Calculated properties

PbZnBP2O9 (space group P-1) by r2SCAN => shortest B–O bond length 1.45 Å, shortest P–O bond length 1.52 Å, shortest Zn–O bond length 2.00 Å, shortest Pb–O bond length 2.52 Å